Computed values

Calculations on TlSb4F13 (space group I-4) with DFT-HSE06 yield a calculated energy gap of 6.03 eV. Calculations on ScTlRb$_2$I$_6$ (space group Fm$\bar{3}$m) with HSEsol yield a calculated energy gap of 3.31 eV. With DFT-HSE06, we obtain for BeBa$_2$Se$_2$F$_2$ (space group Ibam) a calculated energy gap of 3.97 eV. With DFT-PBE, we obtain for NbS (space group Pnma) a calculated energy gap of 0.00 eV. With DFT-r2SCAN, we obtain for GaCuMn (space group Cmcm) a calculated energy gap of 0.00 eV. Calculations on NiCa (space group Cmcm) with DFT-r2SCAN yield a calculated energy gap of 0.00 eV. Calculations on WTmO$_4$Cl (space group P$\bar{1}$) with DFT-HSE06 (remark: 4f levels left out) yield a calculated energy gap of 4.81 eV. Calculations on Co$_2$CaO$_4$ (space group Fd$\bar{3}$m) with r2SCAN+U yield a calculated energy gap of 2.78 eV. Calculations on InKO$_2$ (space group R$\bar{3}$m) with DFT-HSE06 yield a calculated energy gap of 3.73 eV. With GW (G0W0@r2SCAN), we obtain for K$_2$P$_2$S$_6$ (space group Immm) a calculated energy gap of 3.56 eV. With DFT-r2SCAN, we obtain for IrMn$_2$ (space group Cmcm) a calculated energy gap of 0.00 eV. With DFT-r2SCAN, we obtain for Ni$_5$Mg$_4$Si$_3$ (space group Amm2) a calculated energy gap of 0.00 eV. With DFT-r2SCAN, we obtain for Co$_5$La$_2$C$_3$ (space group P4/mbm) a calculated energy gap of 0.00 eV. Calculations on LiLuF4 (space group I41/a) with DFT-HSE06 yield a calculated energy gap of 9.97 eV. In the lab, it shows a band gap of 10.4 eV (scheelite, single crystal). Calculations on Lu$_4$B$_2$O$_9$ (space group P2$_1$/c) with DFT-HSE06 yield a calculated energy gap of 6.08 eV. Calculations on Na$_5$VO$_8$S (space group P2$_1$) with DD-r2SCANH yield a calculated energy gap of 8.84 eV.